Calculated properties

trigonal Zr6RuBi2 in #157, niobium replacing zirconium (NbZr) (14-fold site), on 1 of 18 sublattice sites
functional: DFT-r2SCAN
substitution energy: 0.6 eV

rhombohedral Ga6AlAs7 in #146, neutral gallium-on-arsenic antisite (GaAs) (site 3 of 3), 42-atom supercell
functional: DFT (LDA)
calculated widest gap near the Fermi level: 0.245 eV
calculated gap between filled and empty levels: 0.000 eV

tetragonal Ca3Ir4Si4 in #121, copper replacing iridium (CuIr), on 1 of 12 sublattice sites
functional: optB88-vdW
density of states within about 0.4 eV of the Fermi level: 0.332 states/eV per atom

NbMo5PtAg in Pmm2, Au substituting for Ag, 1 in 4
functional: DFT-HSE06
substitution energy: -1.1 eV

CrI3, manganese replacing chromium (MnCr) in a sheet, on 1 of 8 sublattice sites
functional: mBEEF
net spin moment of the cell: 25 μB
largest spin moment on one atom: 4.153 μB

YAg2Al in Fm-3m, (110) surface, 9.5 Å film
functional: DFT-r2SCAN
mean distance to the nearest neighbour: 2.833 Å
distance between the film's outermost nuclei: 7.754 Å
shortest distance between two atoms: 2.742 Å

gamma2-Cr5Al8, manganese replacing chromium (MnCr) (next to 3 Al and 9 Cr), on 1 of 10 sublattice sites
functional: DFT-PBEsol
density of states within about 0.4 eV of the Fermi level: 0.824 states/eV per atom
spin polarisation near the Fermi level: -1.30 %
net spin moment of the cell: 3.365 μB
largest spin moment on one atom: 0.760 μB

rhombohedral La2IrAg(11-20) surface in #166, t_film = 6.3 Å
functional: DFT-r2SCAN
mean distance to the nearest neighbour: 2.896 Å
distance between the film's outermost nuclei: 4.538 Å
shortest distance between two atoms: 2.739 Å

tetragonal ScTiPd2 in #123
functional: BEEF-vdW
density of states within about 0.4 eV of the Fermi level: 1.190 states/eV per atom

hexagonal Mn5FeGe3 in #193, copper replacing manganese (CuMn) (11-fold site), on 1 of 20 sublattice sites
functional: DFT-HSE06
density of states within about 0.4 eV of the Fermi level: 0.302 states/eV per atom
spin polarisation near the Fermi level: -45.32 %
net spin moment of the cell: 73.71 μB
largest spin moment on one atom: 3.615 μB

orthorhombic Ti2VSi6 in #21
functional: SevenNet-0 (machine-learned potential)
remark: without LO-TO splitting
highest zone-center phonon frequency: 356 cm⁻¹

monoclinic CaPd4Au8 in #12
functional: TM
density of states within about 0.4 eV of the Fermi level: 0.402 states/eV per atom

tetragonal Hf2Pt9Sb in #123, zirconium replacing hafnium (ZrHf), on 1 of 4 sublattice sites
functional: r2SCAN+D3(BJ)-ATM
density of states within about 0.4 eV of the Fermi level: 0.369 states/eV per atom

tetragonal MnFe3(100) surface in #139, t_film = 6.9 Å
functional: DFT-PBEsol
remark: doubtful
net magnetic moment: 1.4 μB per atom

tetragonal V5Se4 in #87
functional: DFT-PBEsol
lattice constant a: 9.189 Å
lattice constant c: 3.268 Å

hexagonal WRh3(10-11) surface in #194, t_film = 9.6 Å
functional: DFT-HSE06
calculated band gap: 0.0 eV

monoclinic In2Ga2S3Se in #8, two-dimensional crystal, 1 ML
functional: rev-vdW-DF2
remark: doubtful
ionization potential: 6.5 eV

hexagonal Sc2Ni3Si in #194, neutral nickel vacancy (VNi), 36-atom supercell
functional: DFT-HSE06
density of states within about 0.4 eV of the Fermi level: 0.421 states/eV per atom

CoCuAl2 in Fm-3m, (110) surface, 8.2 Å film
functional: r2SCAN+rVV10
density of states within about 0.2 eV of the Fermi level: 0.527 states/eV per atom

monoclinic WMo9Ge6 in #5, niobium replacing molybdenum (NbMo) (6-fold site), on 1 of 18 sublattice sites
functional: DFT-r2SCAN
lattice constant a: 11.04 Å
lattice constant b: 9.846 Å
lattice constant c: 4.993 Å
mean distance from the doped site to its 6 nearest neighbours: 2.620 Å
change in volume per atom: 0.494 %

Cs2SnBr4I2 in I4/mmm
functional: DFT-r2SCAN
formation energy: -1.5 eV per atom

Nb2WSi2 in P4/mbm
functional: DFT-PBEsol
formation energy: -0.6 eV per atom

tetragonal ScPtPdZn(100) surface in #119, t_film = 4.1 Å
functional: DFT-PBEsol
surface energy: 1.6 J/m²

D022 TaAl3, lithium replacing tantalum (LiTa), on 1 of 9 sublattice sites
functional: MS-PBEl
remark: doubtful: it includes the strain energy of another functional's geometry
substitution energy: 1.2 eV

VMo4GeSi2 in C2/c, Zn substituting for Ge, 1 in 4
functional: r2SCAN+SOC
remark: doubtful: it includes the strain energy of another functional's geometry
substitution energy: -0.1 eV

CaFe2Al3 in Cmcm, neutral Al vacancy (8-fold site), 24-atom cell, from the pure elements
functional: DFT-PBEsol
formation energy: 2.7 eV

monoclinic ZrTiTe4 in #10, copper replacing titanium (CuTi), on 1 of 4 sublattice sites
functional: r2SCAN+D3(BJ)
substitution energy: 3.5 eV

orthorhombic TaNbMo2S8 in #25, neutral molybdenum vacancy (VMo) (site 1 of 2), 24-atom supercell
functional: DFT (LDA)
density of states within about 0.4 eV of the Fermi level: 0.721 states/eV per atom

monoclinic Ta2PdS6 in #12, chlorine replacing sulfur (ClS) (site 2 of 3), on 1 of 18 sublattice sites
functional: r2SCAN+D3(BJ)-ATM
density of states within about 0.4 eV of the Fermi level: 0.160 states/eV per atom

trigonal AgZnGa(11-20) surface in #156, t_film = 8.8 Å
functional: DFT (LDA)
remark: doubtful: it includes the strain energy of another functional's geometry
surface energy: 0.9 J/m²

CaLaTi2O6 in R32, neutral Ti vacancy, 40-atom cell
functional: DFT (LDA)
density of states within about 0.4 eV of the Fermi level: 0.000 states/eV per atom

tetragonal La5PtZn4(101) surface in #123, t_film = 14.5 Å
functional: r2SCAN+SOC
work function: 3.1 eV